Simulation summary

crystal  system  functional  remark  kinetic energy E_k of Ar after scattering from the surface [eV]  retained energy fraction of reflected Ar [%]  θ_f (scattered Ar, from normal) [°]  angle between the incident and final velocities of the scattered Ar [°]
monoclinic-phase HfO2(-111) without adsorbates  one impact of a neutral 35 eV Ar atom, incident along the normal, aimed at a point 0.1 Å from the middle of the widest gap between the top atoms, on a line that passes 0.30 Å from O 2.0 Å below the top and 1.78 Å from Hf 1.5 Å below the top, slab at 0 K  r2SCAN molecular dynamics  not checked against measurements; one trajectory, not a mean  4.29  12.3  12  168
bare Mo(110) slab  one impact of a neutral 25 eV Ar atom, incident along the normal, on a line that passes 1.56 Å from Mo at the top and 1.68 Å from Mo at the top, slab at 0 K  r2SCAN molecular dynamics  not checked against measurements; one trajectory, not a mean  2.20  8.8  2  178
(2×1)-reconstructed silicon (100) surface with one chlorine atom bonded to each dimer atom  one impact of a neutral 15 eV Ar atom, incident along the normal, aimed at a point 0.1 Å from the highest atom, which is Cl, on a line that passes 0.10 Å from Cl 1.9 Å above the top and 0.67 Å from Si at the top, slab at 0 K  r2SCAN molecular dynamics  not checked against measurements; one trajectory, not a mean  0.38  2.5  26  154
graphite(0001)  one impact of a neutral 30 eV Ar atom, incident along the normal, aimed at a point 0.1 Å from the highest C atom, on a line that passes 0.10 Å from C at the top and 1.36 Å from C at the top, slab at 0 K  r2SCAN molecular dynamics  not checked against measurements; one trajectory, not a mean  5.76  19.2  2  178
bare Cu(111) slab  one impact of a neutral 25 eV Ar atom, normally incident on a substrate at 0 K, aimed 0.1 Å off the outermost copper atom, along a line 0.10 Å from top-layer copper and 1.36 Å from copper 2.1 Å beneath the top  r2SCAN molecular dynamics  not checked against measurements; one trajectory, not a mean  3.28  13.1  14  166